{"formula": "IrBiS(100)", "sg": "Pca2₁", "case": "film 9.2 angstroms in thickness", "xc": "r2SCAN+rVV10+SOC", "remark": "doubtful: it includes the strain energy of another functional's geometry", "surface energy [J/m2]": 1.20}
{"formula": "In2Ga6AsPSb6", "sg": "Imm2", "xc": "DFT-HSE06", "mean distance from As to its 4 nearest neighbours [Å]": 2.571}
{"formula": "YScSe2", "sg": "P-3m1", "case": "(10-10) surface, 9.9 Å film", "xc": "HISS", "remark": "doubtful", "density of states within about 0.2 eV of the Fermi level [states/eV per atom]": 0.537}
{"formula": "Nb₃S₅", "sg": "P1", "case": "substitutional Ta on the Nb site (Ta_{Nb}) (site 3 of 6), 1-in-12 replacement", "xc": "GAM", "remark": "doubtful: it includes the strain energy of another functional's geometry", "substitution energy [eV]": 0.20}
{"formula": "Cr₂GaC(112̄0)", "sg": "R3̄m", "case": "film 7.1 angstroms in thickness", "xc": "HSE12", "remark": "doubtful", "work function [eV]": 4.09}
{"formula": "TiTaMoIr", "case": "film, in (110) orientation,, ca. 9 Å thick", "xc": "SG4", "density of states within about 0.2 eV of the Fermi level [states/eV per atom]": 0.714}
{"formula": "NiTi", "sg": "Pnma", "xc": "DFT-r2SCAN", "density of states within about 0.4 eV of the Fermi level [states/eV per atom]": 0.865}
{"formula": "Ti3PtSi4", "sg": "Pm", "case": "neutral Pt vacancy, 32-atom cell", "xc": "DFT-r2SCAN", "mean outward shift of the defect site's first shell of neighbours [Å]": -0.152, "largest shift of a host atom [Å]": 0.564}